Simulation summary

r2SCAN meta-GGA gives hexagonal NaTaW2S6 [P-62m, hexagonal] (temperature: 300) a proportion of heat-carrying phonon scattering due to four-phonon interactions in an r2SCAN BTE calculation at 300 K of 14 % and a phonon mean free path at which the normalized cumulative κ_L reaches 0.5 (BTE with r2SCAN, T = 300 K) of 76.0 nm.
r2SCAN meta-GGA gives La4OsBr4 [C2/c] (temperature: 300) a proportion of heat-carrying phonon scattering due to four-phonon interactions in an r2SCAN BTE calculation at 300 K of 15 % and a phonon mean free path at which the normalized cumulative κ_L reaches 0.5 (BTE with r2SCAN, T = 300 K) of 5.0 nm.
r2SCAN meta-GGA predicts that Ga2UO6 [P-31m] (temperature: 300) has a proportion of heat-carrying phonon scattering due to four-phonon interactions in an r2SCAN BTE calculation at 300 K of 3 % and a phonon mean free path at which the normalized cumulative κ_L reaches 0.5 (BTE with r2SCAN, T = 300 K) of 58.1 nm.
r²SCAN+rVV10 gives tetragonal BaCdSbF [P4/nmm, tetragonal] a proportion of heat-carrying phonon scattering due to four-phonon interactions in an r2SCAN BTE calculation at 300 K of 9 % and a phonon thermal conductivity κ_ph in the direction where it is highest, from the Boltzmann equation with r2SCAN at 300 K of 2.88 W/m-K.
r2SCAN meta-GGA gives tetragonal BaB2S4 [I422, tetragonal] (temperature: 300) a proportion of heat-carrying phonon scattering due to four-phonon interactions in an r2SCAN BTE calculation at 300 K of 6 % and a phonon mean free path at which the normalized cumulative κ_L reaches 0.5 (BTE with r2SCAN, T = 300 K) of 21.0 nm.
r2SCAN meta-GGA predicts that tetragonal ordered LiBeAs0.5P0.5 [P4/nmm, tetragonal] (temperature: 300) has a proportion of heat-carrying phonon scattering due to four-phonon interactions in an r2SCAN BTE calculation at 300 K of 10 % and a phonon mean free path at which the normalized cumulative κ_L reaches 0.5 (BTE with r2SCAN, T = 300 K) of 14.4 nm.
r2SCAN meta-GGA predicts that AlTaO4 [I41md] (temperature: 300, grain: 20) has a proportion of heat-carrying phonon scattering due to four-phonon interactions in an r2SCAN BTE calculation at 300 K of 5 % and a phonon mean free path at which the normalized cumulative κ_L reaches 0.5 (BTE with r2SCAN, T = 300 K) of 39.8 nm.
r²SCAN+rVV10 predicts that monoclinic V2O5 [C2/m, monoclinic] (temperature: 300) has a proportion of heat-carrying phonon scattering due to four-phonon interactions in an r2SCAN BTE calculation at 300 K of 18 % and a phonon mean free path at which the normalized cumulative κ_L reaches 0.5 (BTE with r2SCAN, T = 300 K) of 12.6 nm.
r2SCAN meta-GGA predicts that LaAuO3 [Pnma] (temperature: 300) has a proportion of heat-carrying phonon scattering due to four-phonon interactions in an r2SCAN BTE calculation at 300 K of 8 % and a phonon mean free path at which the normalized cumulative κ_L reaches 0.5 (BTE with r2SCAN, T = 300 K) of 13.0 nm.
r²SCAN+rVV10 gives tetragonal RaZnAsF [P4/nmm, tetragonal] (temperature: 300) a proportion of heat-carrying phonon scattering due to four-phonon interactions in an r2SCAN BTE calculation at 300 K of 8 % and a phonon mean free path at which the normalized cumulative κ_L reaches 0.5 (BTE with r2SCAN, T = 300 K) of 23.8 nm.
r2SCAN meta-GGA gives tetragonal LuPaO4 [I41/amd, tetragonal] (temperature: 300) a proportion of heat-carrying phonon scattering due to four-phonon interactions in an r2SCAN BTE calculation at 300 K of 4 % and a phonon mean free path at which the normalized cumulative κ_L reaches 0.5 (BTE with r2SCAN, T = 300 K) of 13.5 nm.
r2SCAN meta-GGA predicts that trigonal Na2Zn5Sc2S9 [P3m1, trigonal] (temperature: 300) has a proportion of heat-carrying phonon scattering due to four-phonon interactions in an r2SCAN BTE calculation at 300 K of 9 % and a phonon mean free path at which the normalized cumulative κ_L reaches 0.5 (BTE with r2SCAN, T = 300 K) of 25.9 nm.
r2SCAN meta-GGA gives LiNbO3-type ZnTiO3 [R3c] (temperature: 300) a proportion of heat-carrying phonon scattering due to four-phonon interactions in an r2SCAN BTE calculation at 300 K of 11 % and a phonon mean free path at which the normalized cumulative κ_L reaches 0.5 (BTE with r2SCAN, T = 300 K) of 34.2 nm.
r²SCAN+rVV10 gives monoclinic Ca3HgO4 [C2/m, monoclinic] (temperature: 300) a proportion of heat-carrying phonon scattering due to four-phonon interactions in an r2SCAN BTE calculation at 300 K of 6 % and a phonon mean free path at which the normalized cumulative κ_L reaches 0.5 (BTE with r2SCAN, T = 300 K) of 27.2 nm.
r²SCAN+rVV10 predicts that CsPtI5 [C2/m] (temperature: 300) has a proportion of heat-carrying phonon scattering due to four-phonon interactions in an r2SCAN BTE calculation at 300 K of 11 % and a phonon mean free path at which the normalized cumulative κ_L reaches 0.5 (BTE with r2SCAN, T = 300 K) of 10.3 nm.
r2SCAN meta-GGA predicts that IrSiS [P21/c] (temperature: 300) has a proportion of heat-carrying phonon scattering due to four-phonon interactions in an r2SCAN BTE calculation at 300 K of 2 % and a phonon mean free path at which the normalized cumulative κ_L reaches 0.5 (BTE with r2SCAN, T = 300 K) of 198.1 nm.